Cd5S3Te2 in I-4m2 / PET-MAD-S 1.6 (machine-learned potential) / volume 28.9 A^3/atom
monoclinic Y$_2$HfTiN$_2$O$_4$ in #5 / optB88-vdW+U / volume 12.5 A^3/atom